DFT results

- activated complex through which CH3CH2I oxidatively adds to CoCl2 in the gas phase to yield Co(C2H5)Cl2I, doublet path: ωB97X-D3(BJ) breaking C–I bond length 2.71 Å, Mayer bond index of the breaking C···I bond 0.33, incipient Co–C bond distance 1.97 Å, MBO of the forming Co–C bond 0.72, incipient Co–I bond distance 2.43 Å, MBO of the forming Co–I bond 0.92